r2SCAN meta-GGA run on Br1 Cl1 Eu2 O2 Zn1 [I4mm] finished: electron density-of-states effective mass = 0.27 m0, conduction-band effective DOS at 300 K = 3.6e+18 cm^-3, energy distance to the next-lowest conduction band with the same spin orientation = 0.43 eV, energy separation to the opposite-spin conduction band minimum = 0.14 eV, hole effective mass = 35 m0, hole density-of-states effective mass = 13 m0
r2SCAN+U+rVV10 run on silver chromium fluoride AgCrF6 [P-1] finished: electron density-of-states effective mass = 7.2 m0, conduction-band effective DOS at 300 K = 4.8e+20 cm^-3, energy distance to the next-lowest conduction band with the same spin orientation = 0.22 eV, energy separation to the opposite-spin conduction band minimum = 1.80 eV, hole effective mass = 5.3 m0, hole density-of-states effective mass = 5.3 m0
r2SCAN+rVV10 run on sodium lithium calcium chloride NaLiCaCl4 [Imma] finished: electron density-of-states effective mass = 2.0 m0, conduction-band effective DOS at 300 K = 7.3e+19 cm^-3, energy distance from the lowest conduction band to the next = 0.14 eV, hole effective mass = 2.3 m0, hole density-of-states effective mass = 4.8 m0, valence band effective density of states Nv at 300 K = 2.7e+20 cm^-3
r2SCAN+rVV10 run on At2 H1 Y1 [P63/mmc] finished: electron density-of-states effective mass = 3.5 m0, conduction-band effective DOS at 300 K = 1.6e+20 cm^-3, energy distance from the lowest conduction band to the next = 0.45 eV, hole effective mass = 0.92 m0, hole density-of-states effective mass = 1.6 m0, valence band effective density of states Nv at 300 K = 5.1e+19 cm^-3
r2SCAN+U+rVV10 run on thallium lead vanadium chloride Tl2PbVCl6 [P-1] finished: electron density-of-states effective mass = 1.9 m0, conduction-band effective DOS at 300 K = 6.4e+19 cm^-3, energy distance to the next-lowest conduction band with the same spin orientation = 0.00 eV, hole effective mass = 11 m0, hole density-of-states effective mass = 11 m0, valence band effective density of states Nv at 300 K = 9.2e+20 cm^-3
r2SCAN+rVV10 run on C4H14MoN2S4 [P-1] finished: electron density-of-states effective mass = 8.6 m0, conduction-band effective DOS at 300 K = 6.4e+20 cm^-3, energy distance from the lowest conduction band to the next = 0.00 eV, hole effective mass = 6.0 m0, hole density-of-states effective mass = 5.6 m0, valence band effective density of states Nv at 300 K = 3.3e+20 cm^-3
r2SCAN+rVV10 run on C10H7ClO [Pna21] finished: electron density-of-states effective mass = 2.6 m0, conduction-band effective DOS at 300 K = 1.1e+20 cm^-3, energy distance from the lowest conduction band to the next = 0.00 eV, hole effective mass = 7.7 m0, hole density-of-states effective mass = 5.8 m0, valence band effective density of states Nv at 300 K = 3.5e+20 cm^-3
r2SCAN+rVV10 run on Br1 I1 K6 O2 [P4/mmm] finished: electron density-of-states effective mass = 0.37 m0, conduction-band effective DOS at 300 K = 5.6e+18 cm^-3, energy distance from the lowest conduction band to the next = 1.10 eV, hole effective mass = 1.9 m0, hole density-of-states effective mass = 4.9 m0, valence band effective density of states Nv at 300 K = 2.7e+20 cm^-3
r2SCAN+rVV10 run on rubidium sodium scandium chloride RbNa2ScCl6 [C2] finished: electron density-of-states effective mass = 15 m0, conduction-band effective DOS at 300 K = 1.4e+21 cm^-3, energy distance from the lowest conduction band to the next = 0.00 eV, hole effective mass = 8.5 m0, hole density-of-states effective mass = 14 m0, valence band effective density of states Nv at 300 K = 1.3e+21 cm^-3
r2SCAN+U run on magnesium iron vanadium oxide Mg30FeVO32 [P4/mmm] finished: electron density-of-states effective mass = 20 m0, conduction-band effective DOS at 300 K = 2.3e+21 cm^-3, energy distance to the next-lowest conduction band with the same spin orientation = 0.00 eV, energy separation to the opposite-spin conduction band minimum = 0.13 eV, hole density-of-states effective mass = 22 m0, valence band effective density of states Nv at 300 K = 2.6e+21 cm^-3
r2SCAN+rVV10 run on potassium lutetium beryllium selenide KLuBeSe3 [Cmcm] finished: electron density-of-states effective mass = 0.61 m0, conduction-band effective DOS at 300 K = 1.2e+19 cm^-3, energy distance from the lowest conduction band to the next = 0.41 eV, hole effective mass = 0.59 m0, hole density-of-states effective mass = 1.1 m0, valence band effective density of states Nv at 300 K = 3e+19 cm^-3
r2SCAN+rVV10 run on cesium indium bromide Cs5InBr6 [C2/m] finished: electron density-of-states effective mass = 1.6 m0, conduction-band effective DOS at 300 K = 5.1e+19 cm^-3, energy distance from the lowest conduction band to the next = 0.25 eV, hole effective mass = 7.4 m0, hole density-of-states effective mass = 9.9 m0, valence band effective density of states Nv at 300 K = 7.9e+20 cm^-3